crystal; symmetry; system; method; result
rhombohedral RbLaS₂; R-3m; under biaxial strain of +2.4% in the (10-10) plane, other dimensions fixed; r2SCAN; "strain energy per atom 9.695 meV atom⁻¹; average in-plane normal stress (+ tensile, − compressive) 1.977 GPa"
monoclinic MgCdZnO₃; Cm; (001)-plane biaxial strain: -1.5%; PBE; "cell length a 12.09 Å; lattice parameter b 3.341 Å; unit-cell parameter c 8.265 Å; calculated density 5.116 g/cc; average nearest-neighbour interatomic distance 2.023 Å; shortest Zn–neighbor distance in the first coordination shell 1.981 Å"